Simulation summary

When ordered Mg₀.₅Hg₀.₅O (R3̄m) (+1.2% strain applied along the [0001] axis) is calculated with HSE06, the computed smallest direct gap is 3.642 eV.

When AlZnAgSc (F4̄3m) (+2% (001) biaxial strain) is calculated with MACE-MPA-0 (machine-learned potential), the min. optical phonon freq. at Γ (imag. as negative) is 109.2 cm⁻¹.